Compound & Symmetry & System & Theory & Result \\
\hline
CaCo3O6 & Cmcm & (011) surface & DFT-r2SCAN & E_surf 1.4 J/m² \\
AuPd₂Ni₂ & I4/mmm, No. 139 & - & DFT-r2SCAN & ρ_calc 12.72 g/cm^3; decomposition energy ΔEd (compound minus competing phases) 36 meV atom⁻¹; crystal binding energy relative to isolated atoms 4.20 eV per atom; electronic density of states at the Fermi level N(EF) 0.60 per eV per atom \\
Mg₂BO₄H & P2₁, No. 4 & (102̄) surface plane & r²SCAN+rVV10 & E_surf 0.9 J/m² \\
CoBe4Al & F-43m & - & DFT-r2SCAN & bulk elastic modulus 161 GPa \\
CuPrO₃ & Pnma, No. 62 & - & r²SCAN+U & bulk elastic modulus 161 GPa \\
Sc₂ZnS₄ thiospinel & - & - & DFT-r2SCAN & net magnetization 0.0 μB per atom \\
Fe₁₀BiO₁₆ & C2/m, No. 12 & - & r²SCAN+U & shear modulus of elasticity 71 GPa; modulus of elasticity in tension 182 GPa \\
SnO (tin monoxide) & Pmn2₁, No. 31 & - & a photovoltaic cell's simulation (drift-diffusion, with HSE06's gap and AMSET on r²SCAN's bands) & PV cell efficiency (lamp illumination) 1.5 %; fill factor under lamp illumination 80 %; Jsc/Pin under the lamp 21 mA/W; PV cell open circuit voltage under lamp irradiation 0.93 V \\
NbCaNaSiO₆ & R3, No. 146 & - & DFT-r2SCAN & ΔHf -2.9 eV per atom \\
ThAcPO₂ & P3m1, No. 156 & - & DFT-HSE06 & calculated Eg 2.2 eV \\
TiTaCo6 & Fm-3m & - & DFT-PBEsol & volume per atom 11 Å³/atom \\
Nb2Cr4C3 & C2/m & - & DFT-r2SCAN & ρ_calc 7.27 g/cm^3; decomposition energy ΔEd (compound minus competing phases) 212 meV atom⁻¹; crystal binding energy relative to isolated atoms 5.59 eV per atom; electronic density of states at the Fermi level N(EF) 0.53 per eV per atom \\